Computed values

At the DFT (PBEsol) level, LaCoAl5 (P4/mmm) shows a c33 of 193.5 GPa, a c44 of 60.28 GPa, a νH of 0.205, a polycrystalline longitudinal elastic wave velocity vl of 6.407 km/s, a transverse wave speed cT in a polycrystalline solid of 3.901 km/s and a ΘD (elastic) of 488.1 K.
At the DFT (PBEsol) level, K5NaO2Po (P4/mmm) shows a c33 of 29.33 GPa, a c44 of 6.09 GPa, a νH of 0.316, a polycrystalline longitudinal elastic wave velocity vl of 3.393 km/s, a transverse wave speed cT in a polycrystalline solid of 1.762 km/s and a ΘD (elastic) of 186.1 K.
At the DFT (PBEsol) level, Ti3C2N (I4/mmm) shows a c33 of 588.0 GPa, a c44 of 197.8 GPa, a νH of 0.203, a polycrystalline longitudinal elastic wave velocity vl of 10.34 km/s, a transverse wave speed cT in a polycrystalline solid of 6.316 km/s and a ΘD (elastic) of 973.9 K.
According to DFT (PBEsol), CaNi2P4 (I4/mmm) has a c33 of 163.8 GPa, a c44 of 34.94 GPa, a νH of 0.331, a polycrystalline longitudinal elastic wave velocity vl of 6.565 km/s, a transverse wave speed cT in a polycrystalline solid of 3.298 km/s and a ΘD (elastic) of 435.9 K.
According to r2SCAN meta-GGA, BaNiZnAl2 (I4mm) has a c33 of 47.05 GPa, a c44 of 38.79 GPa, a νH of 0.263, a polycrystalline longitudinal elastic wave velocity vl of 3.853 km/s, a transverse wave speed cT in a polycrystalline solid of 2.186 km/s and a ΘD (elastic) of 261.1 K.
At the DFT (PBEsol) level, BaPtAl6 (P4/mmm) shows a c33 of 147.5 GPa, a c44 of 50.03 GPa, a νH of 0.245, a polycrystalline longitudinal elastic wave velocity vl of 5.367 km/s, a transverse wave speed cT in a polycrystalline solid of 3.119 km/s and a ΘD (elastic) of 377.6 K.
At the DFT (PBEsol) level, Ta2Nb4C3N3 (P3m1) shows a c33 of 644.8 GPa, a c44 of 127.4 GPa, a νH of 0.281, a polycrystalline longitudinal elastic wave velocity vl of 7.293 km/s, a transverse wave speed cT in a polycrystalline solid of 4.028 km/s and a ΘD (elastic) of 606.6 K.
According to r2SCAN meta-GGA, Mg2CdO3 (P-3m1) has a c33 of 324.0 GPa, a c44 of 80.67 GPa, a νH of 0.260, a polycrystalline longitudinal elastic wave velocity vl of 7.168 km/s, a transverse wave speed cT in a polycrystalline solid of 4.080 km/s and a ΘD (elastic) of 615.7 K.
At the HSE06 hybrid DFT level, Ta2V3Co (R-3m) shows a c33 of 401.3 GPa, a c44 of 80.78 GPa, a νH of 0.343, a polycrystalline longitudinal elastic wave velocity vl of 5.547 km/s, a transverse wave speed cT in a polycrystalline solid of 2.709 km/s and a ΘD (elastic) of 374.8 K.
At the DFT (PBEsol) level, ScInAl2N4 (I-4) shows a c33 of 202.6 GPa, a c44 of 110.1 GPa, a νH of 0.316, a polycrystalline longitudinal elastic wave velocity vl of 7.652 km/s, a transverse wave speed cT in a polycrystalline solid of 3.967 km/s and a ΘD (elastic) of 570.3 K.
At the DFT (PBEsol) level, Ta2P (P-62m) shows a c33 of 366.7 GPa, a c44 of 132.2 GPa, a νH of 0.321, a polycrystalline longitudinal elastic wave velocity vl of 5.098 km/s, a transverse wave speed cT in a polycrystalline solid of 2.621 km/s and a ΘD (elastic) of 352.2 K.
At the DFT (PBEsol) level, Ca4GaP (P4/mmm) shows a c33 of 79.73 GPa, a c44 of 15.31 GPa, a direction-averaged Drude plasma frequency of 1.584 eV, a ħω_p,ab of 1.632 eV, a ħω_p,c of 1.483 eV and a bulk resistivity × MFP, directional mean of 45.07 10⁻¹⁶ Ω m².
At the DFT (PBEsol) level, Al6PAs2Sb3 (P3m1) shows a c33 of 130.6 GPa, a c44 of 25.84 GPa, a νH of 0.279, a Vickers hardness HV from an empirical formula of 4.891 GPa, a polycrystalline longitudinal elastic wave velocity vl of 5.249 km/s and a transverse wave speed cT in a polycrystalline solid of 2.907 km/s.
At the HSE06 hybrid DFT level, BaCdGa (P63/mmc) shows a c33 of 31.39 GPa, a c44 of 18.60 GPa, a νH of 0.247, a polycrystalline longitudinal elastic wave velocity vl of 3.078 km/s, a transverse wave speed cT in a polycrystalline solid of 1.784 km/s and a ΘD (elastic) of 187.9 K.
At the DFT (PBEsol) level, Sc3RuAg2 (P4/mmm) shows a c33 of 135.7 GPa, a c44 of 49.31 GPa, a direction-averaged Drude plasma frequency of 4.762 eV, a ħω_p,ab of 4.552 eV, a ħω_p,c of 5.156 eV and a bulk resistivity × MFP, directional mean of 11.18 10⁻¹⁶ Ω m².